Simulation summary

RuBe8Sn3Si4P16 (space group I-4) by r2SCAN → volume 17.9 Å³/atom
monoclinic FeAsO4 (space group P21/c) by HSE06 → computed least direct gap 4.13 eV, computed band gap with spin-orbit coupling 4.12 eV
Yb3Ge5 (space group P-62m), (10-10) surface by r2SCAN (remark: on the YbGe side of (10−10), with the saddle 0.10 eV below the gas) → barrier to splitting gaseous NH3 in r2SCAN 0.00 eV
Au$_{16}$Y$_{15}$Sb (space group No. 225) by r2SCAN (remark: with spin-orbit coupling) → energy above competing phases 92 meV/atom
ZrS(001) (space group No. 129), sites: 1 by RPA, on RPBE's structures → adsorption energy of H in the RPA 0.30 eV
Rb2AgNbSe4 (space group Fddd), interstitial H by the study of a defect (r2SCAN+rVV10, against HSE06's band edges) → defect's formation energy in mid-gap, under the growth that favours it 1.99 eV
Mg$_{31}$CaGe$_{16}$ (space group No. 217) by B3LYP → formation energy -0.42 eV/atom
Tl3DySe3 (space group P21/m) by HSE06 (remark: 4f levels left out) → computed band gap 1.43 eV
Cu$_{23}$YLu$_{24}$O$_{72}$ (space group No. 2) by r2SCAN+U → formation energy -2.30 eV/atom
Ni$_{15}$NbSi$_{24}$ (space group No. 156) by r2SCAN → net magnetic moment 0.00 μB/atom
ilmenite-type MgGeO$_3$ by a fit to the RPA's screening (on r2SCAN's bands) → inverse range of the screening 1.49 Å⁻¹
GaMgAgTe$_3$ (space group No. 8) by HSE06+D3 → computed least direct gap 1.18 eV, computed band gap with spin-orbit coupling 1.06 eV, density 5.36 g/cm³, energy above competing phases 53 meV/atom
NbInO$_3$(0001) (space group No. 148) by r2SCAN+rVV10 → ionization energy 4.38 eV
Rh$_{20}$Ca$_7$B$_{14}$ (space group No. 69) by r2SCAN → density 7.66 g/cm³, energy above competing phases -2 meV/atom, cohesive energy 5.82 eV/atom, states at Fermi level 0.20 per eV per atom
Dy$_2$TeS$_2$ (space group No. 71) by derived from a search for surface states (r2SCAN) (remark: may differ on a face or cut of like energy; 4f levels left out) → share of the crystal's semilocal gap that the face keeps 100 %
Cu5O2(AsO4)2 (space group P-1), (111) surface by r2SCAN+U → surface energy 0.61 J/m2